DFT-PBE predicts that a (100)-oriented surface of InGaN₂ (#31) (5.1-Å-thick slab) has an average nearest-neighbor distance ⟨dNN⟩ of 1.958 angstrom, a z_max − z_min of the slab's atomic positions of 3.647 angstrom and a minimum interatomic distance of 1.863 angstrom.

DFT-r2SCAN predicts that the (11-20) surface of CsSbF6 (R-3) (3.8 Å film) has an average nearest-neighbor distance ⟨dNN⟩ of 2.039 angstrom and a minimum interatomic distance of 1.893 angstrom.

DFT-PBE gives a (101̄0)-oriented surface of LiC₆ (#191) (11.2-Å-thick slab) an average nearest-neighbor distance ⟨dNN⟩ of 1.516 angstrom, a z_max − z_min of the slab's atomic positions of 9.860 angstrom and a minimum interatomic distance of 1.301 angstrom.

DFT-PBE predicts that a (100)-oriented surface of Sc₃In₂AlN₆ (#12) (20.3-Å-thick slab) has an average nearest-neighbor distance ⟨dNN⟩ of 2.178 angstrom, a z_max − z_min of the slab's atomic positions of 18.03 angstrom and a minimum interatomic distance of 2.084 angstrom.

DFT-PBE gives a (001)-oriented surface of Mo (#229) (9.5-Å-thick slab) an average nearest-neighbor distance ⟨dNN⟩ of 2.645 angstrom, a z_max − z_min of the slab's atomic positions of 7.575 angstrom and a minimum interatomic distance of 2.621 angstrom.

DFT-PBE predicts that a (0001)-oriented surface of NbMo₂ (#164) (14.0-Å-thick slab) has an average nearest-neighbor distance ⟨dNN⟩ of 2.669 angstrom, a z_max − z_min of the slab's atomic positions of 12.47 angstrom and a minimum interatomic distance of 2.471 angstrom.

DFT-PBEsol gives a (112̄0)-oriented surface of InAlNSb (#156) (7.8-Å-thick slab) an average nearest-neighbor distance ⟨dNN⟩ of 2.103 angstrom, a z_max − z_min of the slab's atomic positions of 7.383 angstrom and a minimum interatomic distance of 1.800 angstrom.

DFT-PBEsol predicts that a (001)-oriented surface of InGaBi₂ (#115) (19.2-Å-thick slab) has an average nearest-neighbor distance ⟨dNN⟩ of 3.004 angstrom, a z_max − z_min of the slab's atomic positions of 18.02 angstrom and a minimum interatomic distance of 2.951 angstrom.

rev-vdW-DF2 gives a 2D form of PbGeO₂ (#7) (1 monolayer) an average nearest-neighbor distance ⟨dNN⟩ of 2.002 angstrom, a vertical height h between the lowest and highest atoms of 2.792 angstrom, a cell length a of 4.966 angstrom and a b-axis lattice constant of 5.072 angstrom.

rev-vdW-DF2 gives a 2D form of PdNb₂S₆ (#12) (2L) an average nearest-neighbor distance ⟨dNN⟩ of 2.413 angstrom, a vertical height h between the lowest and highest atoms of 9.540 angstrom and a mean layer spacing of 5.866 angstrom.

DFT-PBEsol predicts that a (101̄0)-oriented surface of ScHfSi (#194) (4.0-Å-thick slab) has an average nearest-neighbor distance ⟨dNN⟩ of 2.746 angstrom, a z_max − z_min of the slab's atomic positions of 3.351 angstrom and a minimum interatomic distance of 2.688 angstrom.

DFT-PBE predicts that the (0001) surface of beta-Ge3N4 (P63/m) (4.7 Å film) has an average nearest-neighbor distance ⟨dNN⟩ of 1.802 angstrom, a z_max − z_min of the slab's atomic positions of 3.830 angstrom and a minimum interatomic distance of 1.744 angstrom.

DFT-PBEsol gives the (0001) surface of hexagonal Rb3Sb (P63/mmc) (5.6 Å film) an average nearest-neighbor distance ⟨dNN⟩ of 3.708 angstrom, a z_max − z_min of the slab's atomic positions of 3.788 angstrom and a minimum interatomic distance of 3.629 angstrom.

DFT-r2SCAN predicts that a (010)-oriented surface of Lu₂Se₃ (#71) (5.5-Å-thick slab) has an average nearest-neighbor distance ⟨dNN⟩ of 2.701 angstrom, a z_max − z_min of the slab's atomic positions of 3.119 angstrom and a minimum interatomic distance of 2.667 angstrom.

DFT-PBE gives a (010)-oriented surface of orthorhombic MgGeN₂ (10.0-Å-thick slab) an average nearest-neighbor distance ⟨dNN⟩ of 1.892 angstrom, a z_max − z_min of the slab's atomic positions of 8.618 angstrom and a minimum interatomic distance of 1.758 angstrom.

DFT-PBE predicts that a (100)-oriented surface of SrAl₄ (#139) (4.5-Å-thick slab) has an average nearest-neighbor distance ⟨dNN⟩ of 2.832 angstrom, a z_max − z_min of the slab's atomic positions of 2.425 angstrom and a minimum interatomic distance of 2.652 angstrom.

DFT-PBEsol predicts that a (111)-oriented surface of LaB₆ (#221) (9.5-Å-thick slab) has an average nearest-neighbor distance ⟨dNN⟩ of 1.829 angstrom, a z_max − z_min of the slab's atomic positions of 7.875 angstrom and a minimum interatomic distance of 1.615 angstrom.

DFT-PBEsol gives a (101̄0)-oriented surface of ScInN₂ (#166) (3.8-Å-thick slab) an average nearest-neighbor distance ⟨dNN⟩ of 2.126 angstrom, a z_max − z_min of the slab's atomic positions of 2.382 angstrom and a minimum interatomic distance of 2.056 angstrom.

DFT-PBE predicts that a (111)-oriented surface of L12 La₃In (8.8-Å-thick slab) has an average nearest-neighbor distance ⟨dNN⟩ of 3.443 angstrom, a z_max − z_min of the slab's atomic positions of 5.837 angstrom and a minimum interatomic distance of 3.402 angstrom.

DFT-PBE gives the (001) surface of Ni3Sn2Sb2 (C2/m) (15.5 Å film) an average nearest-neighbor distance ⟨dNN⟩ of 2.570 angstrom, a z_max − z_min of the slab's atomic positions of 13.63 angstrom and a minimum interatomic distance of 2.448 angstrom.

DFT-PBEsol gives a (100)-oriented surface of Zn₃SSe₂ (#36) (5.9-Å-thick slab) an average nearest-neighbor distance ⟨dNN⟩ of 2.346 angstrom, a z_max − z_min of the slab's atomic positions of 4.200 angstrom and a minimum interatomic distance of 2.316 angstrom.

DFT-PBEsol gives a (101̄0)-oriented surface of TiReSi (#189) (19.5-Å-thick slab) an average nearest-neighbor distance ⟨dNN⟩ of 2.484 angstrom, a z_max − z_min of the slab's atomic positions of 17.78 angstrom and a minimum interatomic distance of 2.388 angstrom.

DFT-PBE gives a (010)-oriented surface of brookite TiO₂ (#61) (13.9-Å-thick slab) an average nearest-neighbor distance ⟨dNN⟩ of 1.876 angstrom, a z_max − z_min of the slab's atomic positions of 13.48 angstrom and a minimum interatomic distance of 1.790 angstrom.

DFT-PBE predicts that a (101̄0)-oriented surface of TiSiC₂ (#186) (11.2-Å-thick slab) has an average nearest-neighbor distance ⟨dNN⟩ of 1.907 angstrom, a z_max − z_min of the slab's atomic positions of 10.49 angstrom and a minimum interatomic distance of 1.790 angstrom.

DFT-PBEsol predicts that the (11-20) surface of BiSb (R3m) (4.4 Å film) has an average nearest-neighbor distance ⟨dNN⟩ of 2.966 angstrom, a z_max − z_min of the slab's atomic positions of 2.437 angstrom and a minimum interatomic distance of 2.966 angstrom.

DFT-PBEsol gives the (11-20) surface of Ti2CN (R-3m) (9.0 Å film) an average nearest-neighbor distance ⟨dNN⟩ of 2.046 angstrom, a z_max − z_min of the slab's atomic positions of 7.573 angstrom and a minimum interatomic distance of 1.985 angstrom.

DFT-PBEsol gives a (010)-oriented surface of TaW₃Si₈ (#65) (3.9-Å-thick slab) an average nearest-neighbor distance ⟨dNN⟩ of 2.500 angstrom, a z_max − z_min of the slab's atomic positions of 2.481 angstrom and a minimum interatomic distance of 2.467 angstrom.

DFT-PBEsol gives a (0001) film of Co (about 8 Å thick, with Cu for the outermost Co) an average nearest-neighbor distance ⟨dNN⟩ of 2.413 angstrom, a vertical height h between the lowest and highest atoms of 6.075 angstrom and a shortest interatomic distance between a substituted site and the remainder of the film of 2.521 angstrom.

DFT-PBEsol predicts that the (311) surface of Rh (Fm-3m) (6.8 Å film) has an average nearest-neighbor distance ⟨dNN⟩ of 2.577 angstrom, a z_max − z_min of the slab's atomic positions of 5.382 angstrom and a minimum interatomic distance of 2.569 angstrom.

DFT-PBEsol predicts that the (11-20) surface of Ti2Sn (P63/mmc) (9.4 Å film) has an average nearest-neighbor distance ⟨dNN⟩ of 2.758 angstrom, a z_max − z_min of the slab's atomic positions of 7.721 angstrom and a minimum interatomic distance of 2.723 angstrom.

DFT-r2SCAN gives a (010)-oriented surface of W₃Mo₂Si₁₀ (#69) (7.8-Å-thick slab) an average nearest-neighbor distance ⟨dNN⟩ of 2.522 angstrom, a z_max − z_min of the slab's atomic positions of 6.310 angstrom and a minimum interatomic distance of 2.500 angstrom.

DFT-PBE predicts that a (010)-oriented surface of Ge₂Sb₂Te₅ (#8) (6.1-Å-thick slab) has an average nearest-neighbor distance ⟨dNN⟩ of 2.767 angstrom, a z_max − z_min of the slab's atomic positions of 3.602 angstrom and a minimum interatomic distance of 2.713 angstrom.